DFT results

Within optB88-vdW//rev-vdW-DF2, the reaction CH2NCH* → CHNCH* + H* on Al/Ir-terminated IrAl(110) (remark: not checked against measurements) is found to have a ΔrE for separately adsorbed species of -0.27 eV. Within optB88-vdW//rev-vdW-DF2, the RuH2* → RuH* + H* step on ruthenium/silicon-terminated CsCl-type RuSi(110) (remark: this method puts whole depositions too far uphill) is found to have a ΔrE for separately adsorbed species of 0.39 eV. Within rev-vdW-DF2//r²SCAN+rVV10, the reaction HfCl4 → HfCl4* (between the inhibitors) at a full inhibitor layer of trimethoxy(propyl)silane (bound by Si(nPr)(OMe)3 → SiC5H13O2* + CH2O* + ½ H2; 2.0 per nm²) on Mo (110), bare (1.54 nm² cell) (remark: not checked against measurements; the inhibitors move aside, over an unknown barrier) is found to have a reaction energy with the products still adsorbed, referenced to the separated reactants of -1.56 eV. Within r²SCAN+rVV10//rev-vdW-DF2, the reaction Rh(cod)(Cp)* + H* → Rh(cod)* + CpH* on Rh(111) (cod: 1,5-cyclooctadiene) (remark: this method puts whole depositions too far uphill; the slab's lower magnetic state isn't used) is found to have a ΔrE for separately adsorbed species of -1.47 eV. Within RPBE//r²SCAN+rVV10, the reaction F* + H* → HF(g) (recombinative desorption) at two neighbouring atoms of a step's edge (C-F and C-H) on otherwise H-covered 4H-SiC(0001) with bilayer steps (2.62 nm² cell) (remark: not checked against measurements; its electronic state is in doubt; other bonds change too; the surface rearranged as it relaxed) is found to have an energy change of reaction up to the adsorbed products of 2.22 eV and a desorption energy of the volatile product of 0.02 eV. The reaction [C2H5O]* + MoO2Cl2 → Cl* + [C2H5O]MoO2Cl at a full inhibitor layer of ethanol (bound by EtOH → C2H5O* + ½ H2; 6.7 per nm²), less one molecule per cell, on clean (100) surface of TiN (1.78 nm² cell) was studied in r²SCAN+rVV10 (remark: not checked against measurements; its electronic state is in doubt), where its ΔE_rxn (separated reactants → separated products) equals 0.17 eV. The reaction O-H* + Ru(EtCp)(NC4H4) → O-Ru(NC4H4)* + EtCpH (Ru(EtCp)(NC4H4) = (ethylcyclopentadienyl)(pyrrolyl)ruthenium) on native oxide of tungsten, modeled as amorphous WO3 with 4.1 OH per nm² (1.46 nm² cell) was studied in optB88-vdW//r²SCAN+rVV10 (remark: not checked against measurements; one patch of a glass that a learned potential made), where its reaction energy with the products still adsorbed, referenced to the separated reactants equals -0.54 eV, its ΔE_rxn (separated reactants → separated products) equals 0.91 eV and its ΔE_des (gaseous product) equals 1.45 eV. Within r²SCAN+rVV10//rev-vdW-DF2, the elementary step CHC* → CH* + C* on Al3Sc(111) with mixed Al/Sc termination (remark: not checked against measurements; an adsorbed atom has sunk below the surface) is found to have a ΔrE for separately adsorbed species of -0.32 eV. Within r²SCAN+rVV10, the reaction Al-N + H2O → Al-OH + H-N of one molecule with one Al-N bond in Al3O3N in non-crystalline form (at one 1.89 Å bond picked as typical, with the attacked Al bonded to 2 O and 2 N, and the leaving N to 4 Al at angles of 95°, 105° and 127° to the bond) (remark: this method missed its lab check on reaction energies; a learned potential made the glass; other bonds change too; the search is unsure in glasses with a metal; the molecule falls apart with no barrier; the attacked bond doesn't fully break) is found to have an overall reaction energy from the free gas molecule and guest-free glass to the product (negative if downhill) of 0.45 eV. Within r²SCAN+rVV10//rev-vdW-DF2, NH3* + Cl* -> NH2* + HCl* on Ni (111) (remark: not checked against measurements) is found to have a ΔrE for separately adsorbed species of 1.90 eV. dissociation of adsorbed C2H2 into adsorbed CHC and an adsorbed H atom on Al-terminated γ-TiAl(110) was studied in RPBE//rev-vdW-DF2 (remark: not checked against measurements), where its ΔrE for separately adsorbed species equals -0.24 eV. The etch step *NbO + *Cl → NbOCl(g) (the Nb is an adatom, and takes Cl from the terrace) on Nb(110) with a terrace Cl density of 0.8 per nm² (1.23 nm² cell) was studied in RPBE//r²SCAN+rVV10 (remark: not checked against measurements; its electronic state is in doubt; the open-shell product is less sure), where its ΔE to the separated products equals 4.11 eV. Within optB88-vdW//r²SCAN+rVV10, the reaction [C5H7O2]* + Ru(dmbd)(CO)3 → [C5H7O2]Ru(dmbd)(CO)2* + CO (Ru(dmbd)(CO)3 = tricarbonyl(2,3-dimethylbutadiene)ruthenium) at a full inhibitor layer of acetylacetone (enol) (bound by Hacac + NH2* → C5H7O2* + NH3; 3.4 per nm²), less one molecule per cell, on amorphous Si3N4 surface with 4.3 NH2 nm⁻² and 4.3 NH nm⁻² (1.16 nm² cell) (remark: not checked against measurements; its edge-sharing tetrahedra may be unusually reactive; one patch of a glass that a learned potential made; the slab has a lower form) is found to have a reaction energy with the products still adsorbed, referenced to the separated reactants of 0.35 eV and a ΔE_rxn (separated reactants → separated products) of 0.57 eV. Within RPBE//rev-vdW-DF2, the reaction CH3C(O)2CHC(CH3)O* + O* → CH3C(O)2CHC(CH2)O* + OH* on Ru(10-11) (remark: not checked against measurements) is found to have a ΔrE for separately adsorbed species of 0.16 eV. the loss of C2H5* from Zn(C2H5)* to leave Zn* on the Cu(111) facet was studied in RPBE//rev-vdW-DF2 (remark: this method puts whole depositions too far uphill), where its ΔrE for separately adsorbed species equals 1.05 eV. The etch step (*O)2Si(CH3)2 + H2O(g) → (*O)Si(CH3)2(OH) + *OH (H2O breaking the Si-O back bond) on non-crystalline SiO2 carrying 4.1 Si-CH3 moieties per nm² (at the Si that starts bonded to O at 1.64, O at 1.65, C at 1.84 and C at 1.85 Å, whose 1.64 Å bond breaks, 1.45 nm² cell) was studied in HSE06-D3(BJ)//r²SCAN+rVV10 with a CCSD(T) cluster correction (remark: not checked against measurements; may include the release of crowding strain; one patch of a glass that a learned potential made; one site of one small amorphous model), where its ΔE (separated reactants → product) equals -0.27 eV.